Computed values

Formula	Symmetry	Method	Remark	Result	lab value
Cd1 Cl4 Li2	#74	DFT-HSE06	-	computed least direct gap 5.14 eV; computed band gap with spin-orbit coupling 5.14 eV	-
C4 S6	#14	DFT-HSE06	-	computed least direct gap 2.36 eV; computed band gap with spin-orbit coupling 2.33 eV	-
La(SeO3)2	P21/c	DFT-HSE06	-	computed least direct gap 1.57 eV	-
Pm1 Rb1 Se2	#166	DFT-HSE06	4f levels left out	computed least direct gap 3.30 eV	-
Ag1 F6 Fe1 Zn1	#163	r2SCAN+U	-	computed least direct gap 1.90 eV	-
α-sodium aluminum dioxide	-	DFT-HSE06	-	computed least direct gap 6.86 eV; computed band gap with spin-orbit coupling 6.86 eV	-
Ca1 Cl6 Rb1 Ru1	#149	DFT-HSE06	-	computed least direct gap 2.22 eV	-
potassium trifluoromanganate	#62	DFT-HSE06	-	computed least direct gap 5.32 eV	-
Mg2O(SO4)	C2/m	DFT-r2SCAN	-	computed least direct gap 5.35 eV	-
RbLiPu2Br8	P2/m	DFT-HSE06	-	computed least direct gap 3.06 eV	-
Br1 Cl2 Cu2 Fr1	#11	DFT-HSE06	-	computed least direct gap 3.27 eV; computed band gap with spin-orbit coupling 3.25 eV; computed least direct gap with spin-orbit coupling 3.25 eV	-
RuAs3	P-1	DFT-HSE06	-	computed least direct gap 1.56 eV; computed band gap with spin-orbit coupling 1.43 eV	-
CdO	P63/m	DFT-HSE06	-	computed least direct gap 1.48 eV; computed band gap with spin-orbit coupling 1.48 eV	CdO (Fm-3m): optical gap = 2.29 eV (polycrystal, direct, Burstein-shifted, electron concentration 0.9 to 1.6e20 cm-3, photocurrent quantum yield spectra); CdO (phase not stated): smallest direct gap = 2.28 eV (100 K, thermoreflectance)
Ac2 Cd1 O6 Tc1	#12	DFT-HSE06	-	computed least direct gap 3.40 eV	-
Al1 As3 Ba3	#64	DFT-HSE06	-	computed least direct gap 1.29 eV; computed band gap with spin-orbit coupling 1.22 eV	-
La2 O6 W1	#19	DFT-HSE06	-	computed least direct gap 4.71 eV; computed band gap with spin-orbit coupling 4.66 eV; computed least direct gap with spin-orbit coupling 4.66 eV	-